crystal  symmetry  method  m_e* [m₀]
RbBaVSe4  P2_1/m  r2SCAN+rVV10  2.60
Ca2Mg(BO3)2  R-3m  r2SCAN  0.63
Zn2FeNpO6  P-1  r2SCAN+U  4.00
CaSO4  I41/a  r2SCAN  1.40
Rb2Ga2O(OH)6  Aea2  r2SCAN  0.46
TlAg2CaCl8  P2/m  r2SCAN+rVV10  2.60
Cs2PbNpS4  P2/m  r2SCAN+rVV10  12.00
Zn2SnGeN4  Pmn21  r2SCAN  0.14